* epsilon-TaN (10-10) (P-62m), 12.0 Å film: DFT-LDA DOS near E_F (about ±0.2 eV) 0.339 states/eV per atom
* YMoSe3 (P3m1), sheet, 2 layers: PBE+D3(BJ) DOS near E_F (about ±0.2 eV) 0.481 states/eV per atom, spin polarisation of the electronic states near the Fermi level 3.63 %, maximum local spin moment 1.073 μB
* ordered Ga₀.₅Al₀.₅Sb (Cm): PW91 DOS near E_F (about ±0.2 eV) 0.418 states/eV per atom
* ScB2, (11-20) film, about 8 Å thick, with Y for the outermost Sc: DFT (PBEsol) (remark: doubtful) DOS near E_F (about ±0.2 eV) 0.392 states/eV per atom
* Ca3Au (Pnma), (100) surface, 11.7 Å film: DFT (PBEsol) DOS near E_F (about ±0.2 eV) 0.824 states/eV per atom
* Sn3Ge2 (P4/mbm), (100) surface, 4.0 Å film: DFT (PBEsol) DOS near E_F (about ±0.2 eV) 0.448 states/eV per atom
* Sn₂GePb (P3m1): DFT (PBEsol) DOS near E_F (about ±0.2 eV) 0.217 states/eV per atom, mean Fermi velocity ⟨v_F⟩ 4.133 10⁵ m/s
* TiTaN₂ (10-10) (P-3m1), 12.7 Å film: DFT (PBEsol) DOS near E_F (about ±0.2 eV) 0.595 states/eV per atom
* ZrN (P6₃/mmc): DFT (PBEsol) DOS near E_F (about ±0.2 eV) 0.374 states/eV per atom
* HfMoSi (001) (Pnma), 16.3 Å film: DFT (PBEsol) DOS near E_F (about ±0.2 eV) 0.507 states/eV per atom
* Zr₂CO (P4/mmm): r2SCAN meta-GGA DOS near E_F (about ±0.2 eV) 0.346 states/eV per atom, mean Fermi velocity ⟨v_F⟩ 7.784 10⁵ m/s
* Ti3CN2 (I4/mmm), (001) surface, 12.7 Å film: DFT (PBEsol) DOS near E_F (about ±0.2 eV) 0.356 states/eV per atom